formula & symmetry & method & remark & highest-frequency Γ mode without LO–TO splitting [cm^-1] \\
\hline
CoNi$_{2}$ & Immm, No. 71 & MACE-MPA-0 (machine-learned potential) & without LO-TO splitting & 240 \\
Na$_{2}$PdCl$_{6}$ & R-3, No. 148 & rVV10 & without LO-TO splitting & 314 \\
Y2SnC & R-3m & PBEsol & without LO-TO splitting & 456 \\
MoRh$_{4}$ & I4/m, No. 87 & SevenNet-l3i5 (machine-learned potential) & without LO-TO splitting & 188 \\
Hf$_{4}$TiC$_{5}$ & I4/m, No. 87 & MACE-MPA-0 (machine-learned potential) & without LO-TO splitting & 645 \\
tetragonal CePdAl$_{3}$ & - & PBEsol & without LO-TO splitting & 359 \\
NaHgF$_{3}$ & R3c, No. 161 & PBEsol & without LO-TO splitting & 400 \\
SrCuGaN & P4/nmm, No. 129 & PET-OMat-S (machine-learned potential) & without LO-TO splitting & 691 \\
Cs$_{2}$AgCl & Cmcm, No. 63 & MACE-MPA-0 (machine-learned potential) & without LO-TO splitting & 111 \\
Cs$_{4}$KH$_{5}$ & R-3m, No. 166 & PBEsol & without LO-TO splitting & 724 \\
FeCo$_{3}$ & P-3m1, No. 164 & PBEsol & without LO-TO splitting & 326 \\
Mg3LaY2Ir3 & Amm2 & PET-OMat-S (machine-learned potential) & without LO-TO splitting & 303 \\
Sb$_{2}$STe$_{2}$ & P2/m, No. 10 & PET-OMAD-S+D3(BJ) (machine-learned potential) & without LO-TO splitting & 222 \\
Sr$_{2}$SbBr & I4$_{1}$/amd, No. 141 & PET-MAD-S 1.6 (machine-learned potential) & without LO-TO splitting & 148 \\
Ag$_{2}$CuAl$_{2}$ & R-3m, No. 166 & EAM (force field) & without LO-TO splitting & 264 \\
Ir4Zn5 & I4/mmm & PBEsol & without LO-TO splitting & 219 \\
VPd$_{2}$Ag & P4/mmm, No. 123 & PBEsol & without LO-TO splitting & 276 \\
Ru$_{2}$PtAg & R3m, No. 160 & PBEsol & without LO-TO splitting & 278 \\
CoAu$_{5}$ & P4/mmm, No. 123 & EAM (force field) & without LO-TO splitting & 202 \\
Sc6PtSe2 & P-62m & MACE-MPA-0 (machine-learned potential) & without LO-TO splitting & 221 \\
Sc$_{4}$ZrAg & P4/mmm, No. 123 & PET-OMat-S (machine-learned potential) & without LO-TO splitting & 185 \\
Zr$_{2}$RuZn & P4/mmm, No. 123 & PET-MAD-S 1.6 (machine-learned potential) & without LO-TO splitting & 202 \\
TaMn$_{2}$Co$_{3}$ & Cmmm, No. 65 & r2SCAN & without LO-TO splitting & 276 \\
V2Al3 & P4132 & PET-OMat-S (machine-learned potential) & without LO-TO splitting & 346 \\
VRuRhZn & F-43m, No. 216 & MACE-MPA-0 (machine-learned potential) & without LO-TO splitting & 226 \\
La6GaSn2 & P-62m & PET-OMAD-S (machine-learned potential) & without LO-TO splitting & 197 \\
BaLa$_{3}$ & P4/mmm, No. 123 & PET-OMAD-S (machine-learned potential) & doubtful: it relaxed to a cell whose proportions differ from the given one's by over 8%; without LO-TO splitting & 63 \\
CoPtNi$_{2}$Al$_{4}$ & P4mm, No. 99 & PBEsol & without LO-TO splitting & 386 \\
Pb$_{3}$SnS$_{3}$Se & R3m, No. 160 & PET-OMAD-S (machine-learned potential) & without LO-TO splitting & 217 \\
LaY4As5 & C2/m & MACE-MPA-0 (machine-learned potential) & without LO-TO splitting & 186 \\
Nb$_{2}$CoSi$_{2}$ & C2/m, No. 12 & PBEsol & without LO-TO splitting & 487 \\
Ba3Pd7In2 & C2/m & PBEsol & doubtful: it relaxed to a cell whose proportions differ from the given one's by over 8%; without LO-TO splitting & 209 \\